DFT results

When a nearest-neighbor Mg<sub>Hf</sub>–Cu<sub>i</sub> pair in monoclinic HfO<sub>2</sub> (P2<sub>1</sub>/c) (charge 0, spin 1/2, about C1 symmetry, nucleus: Hf with 7 O at 2.07 to 2.22 Å and 1 Cu at 2.65 Å, 2.65 Å from the atom with the most spin) is calculated with HSE06 (remark: hardly checked against measurements for such a metal; the isotropic part lacks core polarization), the principal ¹⁷⁷Hf hyperfine value (smallest in size) is -3.99 MHz, the principal ¹⁷⁷Hf hyperfine value (middle in size) is -4.30 MHz and the principal ¹⁷⁷Hf hyperfine value (largest in size) is -4.84 MHz.